compound & symmetry & system & theory & result \\
\hline
AlAgTe2 & P3m1, trigonal & (11-20)-oriented surface, thickness t = 6.6 Å & DFT (PBEsol) & average distance from each atom to its closest neighbor 2.606 Å; slab thickness between the outermost nuclei 5.369 Å; minimum distance between any two atoms 2.509 Å \\
MoWN & I-4m2, tetragonal & (100)-oriented surface, thickness t = 4.2 Å & DFT (PBEsol) & average distance from each atom to its closest neighbor 2.082 Å; slab thickness between the outermost nuclei 2.497 Å; minimum distance between any two atoms 2.043 Å \\
WMoTe4 & Pmmn & sheet, 2 layers & rev-vdW-DF2 & average distance from each atom to its closest neighbor 2.731 Å; thickness between the outermost atoms 10.67 Å; avg. interlayer spacing 7.035 Å \\
NbTaC2 & P-6m2, hexagonal & (11-20)-oriented surface, thickness t = 7.6 Å & DFT (PBEsol) & average distance from each atom to its closest neighbor 2.129 Å; slab thickness between the outermost nuclei 5.940 Å; minimum distance between any two atoms 2.027 Å \\
orthorhombic InLiSe2 & - & (010)-oriented surface, thickness t = 4.3 Å & DFT (PBE) & average distance from each atom to its closest neighbor 2.503 Å; slab thickness between the outermost nuclei 2.730 Å; minimum distance between any two atoms 2.471 Å \\
CoSbS & Pbca, orthorhombic & (001)-oriented surface, thickness t = 5.8 Å & DFT (PBEsol) & average distance from each atom to its closest neighbor 2.253 Å; slab thickness between the outermost nuclei 4.066 Å; minimum distance between any two atoms 2.136 Å \\
ReZrSi & P-62m, hexagonal & (10-10)-oriented surface, thickness t = 18.0 Å & DFT (PBEsol) & average distance from each atom to its closest neighbor 2.567 Å; slab thickness between the outermost nuclei 16.59 Å; minimum distance between any two atoms 2.423 Å \\
HfC & - & thin film exposing the (001) face, ~9 Å thick, outermost Hf replaced by Nb & DFT (PBE) & average distance from each atom to its closest neighbor 2.186 Å; thickness between the outermost atoms 6.858 Å; distance from a substituent to the closest unsubstituted atom of the slab 2.055 Å \\